{"compound": "amorphous ZrO2", "system": "Na on Zr's site, mean over sites", "method": "HSE06", "remark": "this method missed its lab check; a learned potential made the glass", "-2 → -3 charge transition level above the valence band top, atoms fixed in the relaxed structure of charge state -2 [eV]": 3.67, "vertical trap depth below the conduction band edge for q = -2 → -3 [eV]": 1.54}
{"compound": "melt-quenched amorphous Si0.88Zr0.12O0.412N1.059", "method": "r²SCAN+rVV10", "remark": "a learned potential made the glass", "volumetric mass density [g/cc]": 3.260, "Young modulus [GPa]": 185.867, "mean number of nearest neighbours around a cation": 4.211, "mean bond length ⟨d⟩ [angstrom]": 1.790, "energy of formation [eV/atom]": -1.589}
{"compound": "amorphous Hf61Ta39 oxide", "method": "r²SCAN with HSE06's shift", "remark": "a learned potential made the glass", "calculated optical gap E_opt from Tauc extrapolation [eV]": 4.933, "refractive index (633 nm)": 2.122}
{"compound": "melt-quenched amorphous (Al2O3)0.537(SiO2)0.374(Ta2O5)0.089", "method": "a learned potential", "volumetric mass density [g/cc]": 3.388, "number density n [atoms/nm³]": 77.457, "mean cation co-ordination number": 4.421}